DFT results

compound	space group	method	average nearest-neighbor distance for bismuth atoms [angstrom]	average nearest-neighbor distance for antimony atoms [angstrom]
Sr2BiSbO2Te3	Cm, no. 8	HSE06 hybrid DFT	2.118	1.977